First-principles data

1. FePdP [P4/nmm], (100) surface, 10.8 Å film: r²SCAN net moment 0.66 μB/atom
2. cubic Co21B6Sn2 [Fm-3m, #225], Mn-on-Co substitution (12-fold site), 1-in-21 replacement: r²SCAN (remark: doubtful) substitution energy -0.65 eV
3. tetragonal BaSr3Sb2O [I4mm, #107], N-on-O substitution, 1-in-5 replacement: SevenNet-l3i5 (machine-learned potential) substitution energy 3.99 eV
4. trigonal IrCu3Al6(11-20) surface [P3m1, #156], 8.3 Å thick film: OFR2 density of states within about 0.2 eV of the Fermi level 0.269 states/eV per atom
5. Ru2RhAl3 [P4/mmm], Mn substituting for Rh, 1 in 4: r²SCAN lattice constant a 2.997 Å, lattice constant c 8.917 Å, mean distance from the doped site to its 8 nearest neighbours 2.688 Å, change in volume per atom 0.908 %
6. monoclinic TiV3O8 [Pm, #6], neutral vanadium vacancy (site 1 of 3), supercell size: 24 atoms: PBEsol+DMFT largest lasting moment of a d shell in the paramagnet 0.379 μB, largest instantaneous moment of a d shell 1.507 μB
7. tetragonal KCaAs(100) surface [P4/nmm, #129], 10.1 Å thick film: HSE06 electron affinity 2.03 eV
8. Mg2Sc2Pd [I4/mmm]: r2SCAN-L (remark: doubtful: it includes the strain energy of another functional's geometry) energy of formation -0.36 eV/atom
9. orthorhombic CuGeO3, isolated sheet, 1 monolayer: HSE12 (remark: not the ground state) net moment 0.20 μB/atom
10. orthorhombic HfTiGe4 [Amm2, #38]: PET-MAD-S 1.6 (machine-learned potential) volume 16.9 Å³/atom
11. tetragonal TiAl8 [I4/mmm, #139]: HSE06 calculated band gap 0.00 eV
12. tetragonal AlBAs2 [P-4m2, #115]: HSE06 calculated widest gap near the Fermi level 1.237 eV, calculated gap between filled and empty levels 1.237 eV
13. NbS2Br2, I-on-Br substitution in a sheet, 1-in-12 replacement: r²SCAN electron affinity 4.00 eV
14. orthorhombic Ti8FeCo7 [Cmmm, #65], middle dopant pair: PBEsol density of states within about 0.4 eV of the Fermi level 1.021 states/eV per atom, spin polarisation near the Fermi level 17.44 %, net spin moment of the cell 11.13 μB, largest spin moment on one atom 0.910 μB, interaction energy of the pair (negative for attraction) 0.010 eV
15. wurtzite-stannite Cu2ZnSiSe4, Ni-on-Si substitution, 1-in-4 replacement: r²SCAN substitution energy 1.12 eV
16. orthorhombic Ba6Mg2In(100) surface [Fmmm, #69], 12.1 Å thick film: r2SCAN+SOC (remark: doubtful: it includes the strain energy of another functional's geometry) surface energy 0.38 J/m2
17. tetragonal Ba2MgPd4Sb3 [P-4m2, #115]: r²SCAN density of states within about 0.4 eV of the Fermi level 0.426 states/eV per atom
18. Zr2O, (010) film, about 8 Å thick, with Hf for the outermost Zr: PBEsol+SOC work function 3.96 eV
19. tetragonal TiRu4Ge3(100) surface [I4/mmm, #139], 4.2 Å thick film: PBEsol density of states within about 0.2 eV of the Fermi level 1.155 states/eV per atom
20. trigonal TiSi2NbC4 [P3m1, #156], neutral O interstitial, 32-atom supercell, referenced to the pure elements: r²SCAN defect formation energy -1.69 eV
21. O3-NaCoO2(11-20) surface, 5.8 Å thick film: LDA+U largest spin moment on one atom 2.996 μB
22. In2Au2Sn [P21/m], (010) surface, 7.1 Å film: HSE06 (remark: doubtful: it includes the strain energy of another functional's geometry) surface energy 0.66 J/m2
23. rhombohedral Ni3Si4 [R-3m, #166]: BLYP calculated band gap 0.00 eV
24. tetragonal Mg2Pt2ZnIn [P-4m2, #115]: r2SCAN+D3(BJ)-ATM volume 19.6 Å³/atom